Simulation summary

## amorphous SiO2 with 4.1 OH per nm², reaction O-H* + MoO2Cl2 → O-MoO2Cl* + HCl at a full inhibitor layer of butanoic acid (bound by nPrCOOH + OH* → C4H7O2* + H2O; 3.4 per nm²), less one molecule per cell,, 1.45 nm² cell, gas at 10 Pa
transition-state theory on ωB97M-V//r²SCAN+rVV10 results
remark: not checked against measurements; one patch of a glass that a learned potential made; the slab has a lower form; with estimated vibrations
Arrhenius activation energy E<sub>a</sub> with the adsorbed state as initial state, T = 400 °C: 0.48 eV
log10 of the rate constant from the adsorbed state in s⁻¹ at 400 °C: 9.6
common logarithm of the rate coefficient for the reverse process (per second) at 400 °C: 10.9
log10 γ (γ = reaction probability per collision) at 400 °C: -2.6

## the gas-phase dissociative ionization e⁻ + AuCl(CNMe) → AuCl + CNMe⁺ + 2 e⁻, CNMe: methyl isocyanide
r²SCAN-D4//ωB97X-D3(BJ) results
remark: not checked against measurements
E<sub>th</sub> (thermochemical, 0 K): 14.21 eV

## dissociative electron attachment to gas-phase FeF(CO)<sub>4</sub> yielding Fe(CO)<sub>4</sub>⁻ + F
ωB97M-V//ωB97X-D3(BJ) results
remark: not checked against measurements; far from the other functionals
E<sub>th</sub> (thermochemical, 0 K): 2.04 eV

## Pt(CH<sub>2</sub>CHCH<sub>2</sub>)<sub>2</sub>/Si<sub>2</sub>H<sub>6</sub> thermal ALD process for PtSi on Si-terminated PtSi(011) (b < a < c), doses: 10 Pa for 2 s then 100 Pa for 10 s, with 5 s purges
a mean-field microkinetic model on rev-vdW-DF2 (worse than guessing on published processes) results
remark: this model missed its lab check; growth from the precursor alone may be false; the model has no sink for the precursor's carbon, so any that stays limits growth; saturation is unsure, as dense layers rebuild the surface; no growth of PtSi, with solid C favoured; that may be false, as this functional puts deposition too far uphill; a gap in growth may be false, as a full layer can jam in the model
net areal density of Pt atoms added per cycle at 300 °C: 0.00 atoms/nm²
net areal density of Si atoms added per cycle at 300 °C: 0.00 atoms/nm²
net areal density of Pt atoms added per cycle at 400 °C: 0.091 atoms/nm²
net areal density of Si atoms added per cycle at 400 °C: 0.091 atoms/nm²

## the gas-phase dissociative electron attachment e⁻ + WO2Br → WOBr⁻ + O
PBE0-D3(BJ)//ωB97X-D3(BJ) results
remark: not checked against measurements; a ground state's spin is unsure
E<sub>th</sub> (thermochemical, 0 K): 5.25 eV

## C in Fd-3m, H on C's site, charge +1, H relaxed off the site, no free-carrier scattering, 1e20 defects/cm³
HSE06 (partly with r²SCAN force constants) + T-matrix and Boltzmann transport results
remark: the same calculation in r2SCAN missed its lab check on dopants that give free carriers; from a small supercell, whose images affect the defect strongly
relative reduction in κ<sub>ph</sub> (300 K): 72 %
1/κ<sub>defective</sub> − 1/κ<sub>pristine</sub> at room temperature: 0.98 m K/kW

## C adatom overlayer on Si-terminated TiSi<sub>2</sub>(111) (C54 phase), 1.36 nm² cell
rev-vdW-DF2 results
Φ(θ = 0.7 nm⁻²): 4.70 eV
q<sub>Bader</sub> per adsorbate (average, 0.7 nm⁻²): -2.24 e
Φ(θ = 4.4 nm⁻²): 4.83 eV
q<sub>Bader</sub> per adsorbate (average, 4.4 nm⁻²): -2.24 e

## ZrCl<sub>4</sub> on free-standing monolayer MoS<sub>2</sub> with 1/16 of the top-layer S atoms removed, coverage 0.72 per nm², intact
r²SCAN+rVV10 results
nearest nonbonded approach of adsorbate Zr to surface S: 3.61 angstrom
largest change in Zr-Cl bond length on adsorption: 0.012 angstrom